Computed values

At the rev-vdW-DF2//r2SCAN+rVV10 level, the etch step *RuCl2 + *Cl → RuCl3(g) (the Ru is an adatom, and takes Cl from the terrace) on Ru(0001) with a terrace Cl coverage of 6.0 nm⁻² (1.01 nm² cell) (remark: not checked against measurements; the open-shell product is less sure; the product is barely a minimum) shows a desorption energy of the product molecule of 4.35 eV.
According to r2SCAN+rVV10, the etch step (*N)2SiF2 + HF(g) + H2O(g) → (*N)SiF3 + *NH + H2O(g) (HF breaking the Si-N back bond, with H2O as the proton's relay; once the site has reacted with 1 HF) on amorphous Si3N4 surface bearing 4.3 fluorine atoms and 4.3 NH groups per square nanometer (at the Si that starts bonded to F at 1.58, F at 1.58, N at 1.72 and N at 1.74 Å, whose 1.72 Å bond breaks, 1.16 nm² cell) (remark: not checked against measurements; a better way to the gas may need less; its edge-sharing tetrahedra may be unusually reactive; one patch of a glass that a learned potential made; one site of one small amorphous model; the surface is metastable, as it has a lower form) has a desorption energy E_des of the volatile product of 0.51 eV.
At the HSE06-D3(BJ)//r2SCAN+rVV10 with a ωB97M-V cluster correction level, the etch step (*O)SiF3 + CH3F(g) → *OCH3 + SiF4(g) (CH3F breaking the last Si-O back bond; once the site has reacted with 2 HF) on OH-functionalized amorphous SiO2 at 4.1 OH/nm² (at the Si that starts bonded to F at 1.56, F at 1.57, F at 1.57 and O at 1.60 Å, whose 1.60 Å bond breaks, 1.45 nm² cell) (remark: not checked against measurements; a better way to the gas may need less; one patch of a glass that a learned potential made; one site of one small amorphous model; the surface is metastable, as it has a lower form) shows a desorption energy E_des of the volatile product of 0.33 eV.
At the HSE06-D3(BJ)//r2SCAN+rVV10 level, the etch step (*Si)SiCl3 + HCl(g) → *SiH + SiCl4(g) (HCl breaking the last Si-Si back bond; once the site has reacted with 2 HCl) on Si(111), with one H on each top Si atom (1.15 nm² cell) (remark: not checked against measurements; a better way to the gas may need less; other bonds change too; the product probably lies well above its usual form) shows a desorption energy of the product molecule of 0.47 eV.